Simulation summary

At the optB88-vdW//rev-vdW-DF2 level, the splitting of surface-bound SiI₃OC(CH₃)(CHC(CH₃)(O)) into surface-bound SiI₂OC(CH₃)(CHC(CH₃)(O)) and one I adatom on the CsCl-type RuSi(110) slab terminated by Ru and Si (remark: the same calculation in rev-vdW-DF2 missed its lab check; a lower, chelated state may have been missed; it probably has a faster way to split) shows a forward barrier Ea,fwd, referenced to the adsorbed reactant of 0.20 eV.
At the r2SCAN+rVV10 level, a free-standing (110) film of 4 cation layers cut from monoclinic (P21/c) ZrO2 (bare) (remark: not checked against measurements; the k-mesh can miss a band edge) shows an average bulk-based EA of the two surfaces of 2.01 eV.
At the RPBE//rev-vdW-DF2 level, NH₃/NiSi₂(111) adlayer system with Si termination (slab area 1.15 × 10⁻¹⁴ cm² per cell) (remark: not checked against measurements) shows an adsorption energy per adsorbate averaged over the adlayer, 0.9 per square nanometre, negative if bound of -0.38 eV, an adsorption energy per adsorbate averaged over the adlayer, 3.5 per square nanometre, negative if bound of -0.12 eV, an adsorption energy per adsorbate averaged over the adlayer, 4.3 per square nanometre, negative if bound of -0.01 eV and an adsorption energy per adsorbate averaged over the adlayer, 5.2 per square nanometre, negative if bound of 0.10 eV.
At the vdW-DF2 level, CH2F2 adsorbed on bare NiSi(010), in the setting Pnma, whose b is the shortest axis (coverage 0.89 per nm², intact) (remark: not checked against measurements; the thin slab distorts; the surface is metastable, as it has a lower form; at best metastable, as a reacted form is lower in r2SCAN+rVV10) shows an adsorption energy, negative when adsorption is favourable of -0.21 eV.
According to harmonic transition-state theory on r2SCAN+rVV10//rev-vdW-DF2, CH₃NHCH* -> CH₃NHC* + H* on δ-Ni₂Si(100) with Ni termination, in the b < a < c setting (remark: the same calculation in rev-vdW-DF2 missed its lab check on barriers) has a log10 of the forward rate constant in s⁻¹ at 200 °C of 7.0, a log10 of the forward rate constant in s⁻¹ at 300 °C of 8.2, a log10 of the forward rate constant in s⁻¹ at 400 °C of 9.1 and a log10 of the reverse reaction rate per site in s⁻¹ at unit coverages and 300 °C of 9.5.
At the optB88-vdW//rev-vdW-DF2 level, the H-transfer step from adsorbed CH₃CH to the Pt(111) surface, CH₃CH* → CH₃C* + H* (remark: not checked against measurements) shows a ΔEr (each adsorbed species calculated separately) of -0.71 eV.
According to r2SCAN+rVV10, the Ruddlesden-Popper phase Ba₃Ti₂O₇ ((001) film at 0% biaxial strain, space group Fmm2, the ideal Ruddlesden-Popper cell's axes a ≤ b) (remark: this method missed its lab check; functionals disagree on how polar it is; the cell is polar, so this may be a frozen ferroelectric's response; r2SCAN+rVV10 missed a lab check of how strain shifts anatase's soft mode) has a soft-mode frequency ωs in the a direction of 160 cm^-1, a soft phonon frequency for polarization along b of 160 cm^-1, a polar soft-mode frequency ωSM along c of 140 cm^-1, a fraction of the a-axis ionic permittivity due to the soft mode of 0.49, a proportion of the ionic dielectric response along b arising from the soft phonon of 0.49 and a fractional soft-mode contribution to ε_ion along c of 0.12.
According to r2SCAN+rVV10, a shorted capacitor of polar (Pca21) ZrO2 (001) between Ti(0001) electrodes (8 cation planes thick, hcp Ti strained to fit the film, abrupt single-domain model, polarization counted from cubic fluorite) (remark: this method missed its lab check; includes any change in the interface's bonding) has a ΔφBn on switching P from pointing toward the electrode to pointing away from it of 0.08 eV, an n-type SBH difference between polarization states (away from minus toward the electrode, scaled to large film thickness) of 0.09 eV and a λ_eff of the electrode/film interface of 0.007 Å.
According to DD-r2SCAN, Ga on Si's site in alpha-quartz SiO2 (P3221) (net spin 2 μB at charge +1 and 1 μB at charge 0, in a metastable form at charge 0) has a trap level Et − Ev (+1/0) of 1.84 eV and a trap depth Ec − Et (+1/0) of 8.74 eV.
At the ωB97M-V//ωB97X-D3(BJ) level, gaseous Si(vinyl)F (name: fluoro(vinyl)silicon) (remark: not checked against measurements) shows a vertical IP of 9.07 eV, an adiabatic IE of 8.75 eV, a vertical electron affinity of 0.36 eV, an adiabatic electron affinity (AEA) of 0.63 eV and a vertical detachment energy of the anion of 0.75 eV.
At the r2SCAN + T-matrix and Boltzmann transport level, a Ca-on-Si substitution (CaSi) in 3C-SiC (q = +1, 3 unpaired spins, without phonon-carrier scattering) (remark: this method missed its lab check on dopants that give free carriers; the defect's scattering is probably a little low; leaves out scattering by the defect's spin or reorientation; may not be converged in the phonon mesh) shows a 300 K lattice thermal conductivity at a defect density of 1E17 cm-3 of 502 W m-1 K-1, a phonon thermal conductivity at 300 K and a defect density of 1 × 10¹⁸ cm⁻³ of 478 W m-1 K-1, a κ_lat(300 K) at a defect concentration of 1×10¹⁹ cm⁻³ of 367 W m-1 K-1 and a lattice thermal conductivity (LTC) with 1 × 10^20 defects/cm^3 at T = 300 K of 161 W m-1 K-1.
At the r2SCAN+rVV10 level, Ti-substituted Pca2₁ ZrO₂, 6.25% of cation sites ((001) film, εxx = εyy = -3%, single SQS cell (Zr₃₀Ti₂O₆₄)) (remark: not checked against measurements) shows an a-axis length of 5.106 Å, a b lattice parameter of 4.889 Å and a c of 5.169 Å.